DFT results

- tetragonal SrPd2Si2 (strontium palladium silicide) in P4/nmm, no. 129: PBEsol heat of formation -0.78 eV/atom
- ZnHfN2 in R-3m: r2SCAN+rVV10 heat of formation -1.11 eV/atom
- hexagonal AgS (silver sulfide) in P63/mmc, no. 194: r2SCAN heat of formation -0.06 eV/atom
- hexagonal LaPd3B2 (lanthanum palladium boride) in P6/mmm, no. 191: r2SCAN heat of formation -0.37 eV/atom
- tetragonal Ba3FH2I3 in P4/nmm, no. 129: r2SCAN+rVV10 heat of formation -2.06 eV/atom
- monoclinic LiS2Sb in C2/c, no. 15: r2SCAN+rVV10 heat of formation -0.78 eV/atom
- cubic Y3SnN (yttrium tin nitride) in Pm-3m, no. 221: r2SCAN heat of formation -1.20 eV/atom
- tetragonal BiBrLa2O4 in P4mm, no. 99: r2SCAN heat of formation -2.84 eV/atom
- orthorhombic PbBr2 (lead bromide) in Pnnm, no. 58: r2SCAN heat of formation -1.05 eV/atom [experimental value: PbBr2 (Pnma): formation enthalpy -279 kJ/mol (298 K)]
- NaLi2NbSe4 in C2/m: r2SCAN+rVV10 heat of formation -1.16 eV/atom
- 1T-NiTe2 in P-3m1, no. 164: r2SCAN+rVV10 heat of formation -0.24 eV/atom [experimental value: formation enthalpy -21 kcal/mol (298 K)]
- Be2AlB4 in Immm: r2SCAN heat of formation 0.04 eV/atom
- trigonal IMg2Sb in P-3m1, no. 164: r2SCAN+rVV10 heat of formation -0.73 eV/atom
- 1T-NbTe2: r2SCAN+rVV10 heat of formation -0.51 eV/atom
- NaSnN in P63mc: r2SCAN+rVV10 heat of formation -0.23 eV/atom
- tetragonal CuNa5O2S in P4/mmm, no. 123: r2SCAN heat of formation -1.27 eV/atom
- orthorhombic Rb2ZnTe4 (rubidium zinc telluride) in Cmcm, no. 63: r2SCAN+rVV10 heat of formation -0.71 eV/atom
- LiNbO3 in Pnma: HSE06 heat of formation -2.62 eV/atom [experimental value: LiNbO3 (R3c): formation enthalpy -1338 kJ/mol]
- rhombohedral CdLiO6Sb3 in R3, no. 146: r2SCAN heat of formation -1.28 eV/atom
- NbNBr2 in Cmcm: r2SCAN+D4 heat of formation -1.04 eV/atom
- trigonal Ca2YN2 (calcium yttrium nitride) in P-3m1, no. 164: r2SCAN heat of formation -1.31 eV/atom
- rhombohedral Y2PaCH4 in R3m, no. 160: r2SCAN heat of formation -0.70 eV/atom
- hexagonal AsBrGa in P63/mmc, no. 194: r2SCAN+rVV10 heat of formation -0.55 eV/atom
- rhombohedral Li-Mg-Pt compound Li2Mg2Pt in R-3m, no. 166: r2SCAN+rVV10 heat of formation -0.45 eV/atom